Simulation summary

Calculations on PtBrCl [Cm, monoclinic] with DFT-HSE06 yield a calculated least direct gap of 2.62 eV. Calculations on La2YMnO6 [P21/c] with r²SCAN+rVV10 yield a calculated least direct gap of 1.87 eV. Calculations on Li2CaTiO4 [I-42m] with DFT-HSE06 yield a calculated least direct gap of 6.25 eV. Calculations on PdNa2Cl6 [Fm-3m, cubic] with DFT-HSE06 yield a calculated least direct gap of 2.05 eV.